First-principles data

MnAu5 (space group P-62m) (at 6 GPa) was studied in LDA (VWN), where its magnetic moment per atom equals 0.70 μB/atom.
AlCr3 (space group Fm-3m, cubic) was studied in r2SCAN+rVV10 (remark: doubtful), where its magnetic moment per atom equals 0.75 μB/atom.